First-principles data

a tunnelling model on r2SCAN (VASP, relaxed) predicts that Si-site Se at the junction of amorphous Co0.50Si0.50 with Si (sample no. 2, layer 1, site no. 1, local environment: 1 Co, 3 Si) has a common logarithm of the specific contact resistance ρc in Ω·cm² of -9.28.
a tunnelling model on r2SCAN (VASP, relaxed) predicts that As-doped a-Ti0.50(Si,Ge)0.50/Si0.5Ge0.5 contact sample 11 (dopant on Si site 2, plane 1, coordination: 2 Ge + 2 Si) has a common logarithm of the specific contact resistance ρc in Ω·cm² of -9.32.
a tunnelling model on HSE06+SOC gives Ga-doped a-Ti0.33(Si,Ge)0.67/Si0.5Ge0.5 contact sample 2 (dopant on Si site 1, plane 4, coordination: 1 Ge + 3 Si) a common logarithm of the specific contact resistance ρc in Ω·cm² of -9.42.
a tunnelling model on r2SCAN (VASP, relaxed) predicts that an atom of boron inserted among 1 Ti, 1 Ge and 2 Si neighbours in a void of the amorphous Ti0.50(Si,Ge)0.50 contact film on Si0.5Ge0.5 (sample no. 14, site no. 1) has a common logarithm of the specific contact resistance ρc in Ω·cm² of -9.07.
a tunnelling model on r2SCAN (our DFT code, on VASP's structure) gives Si-site B at the junction of amorphous Ti0.33Si0.67 with Si (sample no. 3, layer 1, site no. 2, local environment: 1 Ti, 4 Si) a common logarithm of the specific contact resistance ρc in Ω·cm² of -9.01.
a tunnelling model on HSE06+SOC predicts that Sn_Si in the film at the a-Ti0.50Si0.50/Si interface (wide sample 10, site 10, coordination: 4 Ti, 3 Si) has a common logarithm of the specific contact resistance ρc in Ω·cm² of -9.00.
a tunnelling model on r2SCAN (our DFT code, unrelaxed) gives the arsenic impurity occupying silicon site 1 in plane 2, surrounded by 4 Si, at an amorphous Ti0.33Si0.67 contact on silicon (sample 1) a common logarithm of the specific contact resistance ρc in Ω·cm² of -9.35.
a tunnelling model on HSE06+SOC predicts that In substituting for Si in plane 1 (site 2, 1 Ti, 1 Ge and 3 Si neighbors) of the amorphous Ti0.50(Si,Ge)0.50/Si0.5Ge0.5 interface (wide sample 9) has a common logarithm of the specific contact resistance ρc in Ω·cm² of -8.98.